Formula & Symmetry & System & Method & Remark & Result & experiment \\
\hline
the reaction N2H4* → NH2NH* + H* on Ru(0001) precovered with 5.9 CH3 per nm² & - & 1.02 nm² cell & RPBE//rev-vdW-DF2 & - & activation energy from the adsorbed reactant 0.83 eV; transition-state energy relative to the separately adsorbed products 1.41 eV; coverage-induced shift of the transition-state energy from its clean-surface value, both relative to the gas phase 0.41 eV & - \\
diamond cubic Si & Fd-3m & Se on Si's site next to interstitial Cl, in its lowest form at each charge & HSE06 hybrid DFT & - & ΔE^f (q = +1, E$_F$ = E$_v$, hydrostatic, ΔV/V$_0$ = -1.5%) 213 meV; ΔE^f (q = +1, E$_F$ = E$_v$, hydrostatic, ΔV/V$_0$ = +1.5%) -210 meV; change in defect formation energy at +2% biaxial strain in the (001) plane, most favorable orientation, charge state +1, Fermi level at the VBM -241 meV; strain-induced shift in formation energy for the lowest-energy defect orientation, uniaxial stress along [110], -1% strain, q = +1, E$_F$ = E$_{VBM}$ 50 meV; strain-induced shift in formation energy for the lowest-energy defect orientation, uniaxial stress along [110], +1% strain, q = +1, E$_F$ = E$_{VBM}$ -167 meV & - \\
bare Pnma-NiSi(010) (shortest cell edge along b) & - & surface Si atom (bonded to 4 Ni and Si, and to N of the adsorbate; 0.1 Å above the adsorbate-free surface's top heavy atom; one of 3 alike) beside reacted Sn(NMe2)4 (split into C6H18N3Sn (on Ni and Si) and C2H6N (on Si)), surface concentration Γ = 0.44 nm⁻² & r2SCAN on r2SCAN+rVV10 geometries & the thin slab distorts; the surface is metastable, as it has a lower form; other products may be lower & ground-state partial charge on Si from Bader analysis 0.81 e; final-state partial charge on Si from Bader analysis, including the charge of the core hole 0.06 e; initial-state ΔBE(Si 2p3/2) range across like atoms (max − min) 0.08 eV & - \\
Nb$_4$N$_3$ & I4/mmm & - & r2SCAN meta-GGA & - & unit-cell parameter a 4.394 Å; lattice parameter c 8.611 Å & a = 4.382, c = 4.316 Å (tetragonal) \\